When MgZn3S2Se2 (space group P3m1) (+2% uniaxial strain along [1-100]) is calculated with PBE0@PBE, the calculated band gap is 3.3 eV.
When SiGe5N8 (space group Pm) (+0.8% biaxial strain in the (001) plane) is calculated with HSE06@PBE, the calculated smallest direct gap is 3.949 eV.
When Na2NbSbO6 (space group R-3) is calculated with DFT-PBE, the hole mass (harmonic mean over directions) is 2.529 m_e.
When CaSrZr2O6 (space group Cmmm) is calculated with MS2, the mean electron effective mass is 0.54 m_e.
When Al5InAs6 (space group Cm) is calculated with HSE06@PBE, the calculated smallest direct gap is 2.276 eV.
When Li3SbNi2O6 (space group C2/m) (C2/m order with 56% unlike pairs) is calculated with SCAN, the net magnetic moment is 0.3 μB/atom.
We ran DFT-PBE on Ta2GaAl (space group Pmmm) and found that its density of states within about 0.2 eV of the Fermi level is 0.388 states/eV per atom and its mean Fermi velocity is 5.758 10⁵ m/s.
We ran DFT (r2SCAN) on Hg4SSe3 (space group P3m1) (+2.4% biaxial strain in the (0001) plane) and found that its volume is 30 Å³/atom.
We ran MACE-MPA-0+D3(BJ) (machine-learned potential) on BaCaSb4O12 (space group P-31m) (+1.6% biaxial strain in the (0001) plane) and found that its volume is 15 Å³/atom.
In the lab, AlN (P63mc) shows a band gap of 6.2 eV (wurtzite, 300 K, direct). When wurtzite AlN is calculated with PBE0@PBE, the calculated smallest direct gap is 6.187 eV.
When WMoS4 (space group P-6m2) (-1% biaxial strain in the (0001) plane) is calculated with PBE+D3(BJ), the strain normal to the (0001) plane is 0.341 %.
When Sc2InAlN4 (space group C2/m) (+4.5% shear strain between [010] and [100]) is calculated with PET-OMat-S (machine-learned potential), the energy relative to the unstrained cell is 5.671 meV/atom and the shear stress is 3.661 GPa.
When double perovskite Ba2CaIrO6 is calculated with LAK, the net magnetic moment is 0.3 μB/atom.
When NaSrMn2F7 (space group Imma) is calculated with PBE+U, the lattice constant a is 7.648 Å, the lattice constant b is 7.882 Å and the lattice constant c is 10.90 Å.
We ran DFT (r2SCAN) on Sr2Tl2NP (space group Pmmm) (at 0.5 GPa) and found that its density of states within about 0.2 eV of the Fermi level is 0.460 states/eV per atom.
We ran PBEsol+U on CuAlSn2P4 (space group I-4) and found that its hole mass (harmonic mean over directions) is 0.169 m_e.